Computed values

Nb5Pt3O in P63/mcm, No. 193, at the r2SCAN equilibrium geometry
functional: r²SCAN
ballistic conductance per unit area across the (0001) plane: 0.524 ×10¹⁵ S/m²
ballistic conductance per unit area across the (10-10) plane: 0.303 ×10¹⁵ S/m²
ballistic conductance per unit area across the (11-20) plane: 0.306 ×10¹⁵ S/m²
ballistic conductance per unit area across the (10-11) plane: 0.477 ×10¹⁵ S/m²

transition state of the gas-phase protolysis Ir(EtCp)(cod) + HCOOH → Ir(HCOO)(cod) + EtCpH, singlet path; EtCpH: 1-ethylcyclopentadiene, cod: 1,5-cyclooctadiene
functional: ωB97X-D3(BJ)
forming H–C bond length: 1.44 Å
Mayer bond order between the bond-forming H and C atoms: 0.45

pristine Rh(111), C atom (in C8H10O2Ru; bonded to 3 H and C; one of 2 alike) of the adsorbed product of the step Ru(dmbd)(CO)3 → Ru(dmbd)(CO)2* + CO* (dmbd = 2,3-dimethylbutadiene), surface coverage 1.01 nm⁻²
functional: RPBE ΔSCF on r2SCAN+rVV10 geometries
remark: its lab check passed, but had no case like this; the product may have lower forms; a charge-transfer final state, so the main line may lie higher
C 1s core-level binding energy relative to EF (calibrated against one experimental peak): 284.35 eV

Mo((CH3)3CN)2(N(CH3)2)2/purge/O2/purge sequence for thermal ALD of Mo on Mo(110), doses: 10 Pa for 2 s then 100 Pa for 10 s, with 5 s purges
functional: a mean-field microkinetic model on RPBE//rev-vdW-DF2 (worse than guessing on published processes)
remark: this model missed its lab check; the model has no sink for the precursor's carbon, so any that stays limits growth; saturation is unsure, as dense layers rebuild the surface; no growth of Mo, with solid Mo4O11 favoured; that may be false, as this functional puts deposition too far uphill
net growth per cycle of molybdenum at a deposition temperature of 100 °C: 0.00 atoms/nm²
net growth per cycle of molybdenum at a deposition temperature of 200 °C: 0.00 atoms/nm²
net growth per cycle of molybdenum at a deposition temperature of 300 °C: 0.00 atoms/nm²
net growth per cycle of molybdenum at a deposition temperature of 400 °C: 0.00 atoms/nm²